First-principles data

1. bare Co(0001), surface Co atom (bonded to 9 Co, and to Cl and Mo of the adsorbate; 0.2 Å above the adsorbate-free surface's top heavy atom) beside reacted MoOCl4 (split into Cl2MoO (on Co) and 2 × Cl (on Co)), coverage 1.19 per nm²: PBEsol ΔSCF on r²SCAN+rVV10 geometries (remark: its lab check passed, but had no case like this; its calibration, in a metal, may not carry over; other products may be lower; about the mean of a spin-split line) Co 2p3/2 binding energy (referenced to the Fermi level, calibrated to one measured line) 778.21 eV